{"compound": "4H-silicon carbide", "space_group": "P63mc", "system": "complex of Mg incorporated on the Si sublattice and vanadium incorporated on the Si sublattice, 4H polytype, charge -2, spin 1/2, on the quasi-cubic site of Si and the quasi-cubic site of Si, about C1 symmetry, nucleus: V with 4 C at 1.85 to 2.01 Å, part of the defect and with the most spin", "method": "PBEsol on HSE06 geometries", "remark": "not checked against measurements", "⁵¹V nuclear quadrupole coupling constant (NQCC) [MHz]": -3.63}